We ran PBEsol on HSE06 geometries on a Mg-for-Si substitution adjacent to an Al-for-Si substitution in 4H-CSi (4H polytype, charge -1, spin 1, on the hexagonal site of Si and the quasi-cubic site of Si, about Cs symmetry) (remark: such values missed their lab check; not corrected for spin contamination) and found that its D_SS is 1410 MHz and its magnitude of the transverse zero-field splitting from dipolar spin-spin coupling alone is 248 MHz.